compound	method	remark	thermochemical threshold E_th(0 K) [eV]
the gas-phase dissociative ionization e⁻ + Ir(MeCp)(CO)2 → Ir(MeCp)(CO) + CO⁺ + 2 e⁻	ωB97M-V//ωB97X-D3(BJ)	not checked against measurements; a ground state's spin is unsure	17.01
dissociation of an isolated CoH(CO)2 molecule into Co(CO)2 and H⁻ upon capture of a free electron	PBE0-D3(BJ)//ωB97X-D3(BJ)	not checked against measurements; the double hybrid and the other functionals disagree	1.57
gas-phase electron-impact dissociative ionization e + NbBr5 → NbBr4⁺ + Br + 2e	r2SCAN-D4//ωB97X-D3(BJ)	not checked against measurements	9.68
dissociative electron capture by SiH3(OCH2CF3) in the gas phase giving SiH3 + OCH2CF3⁻	PBE0-D3(BJ)//ωB97X-D3(BJ)	not checked against measurements	2.13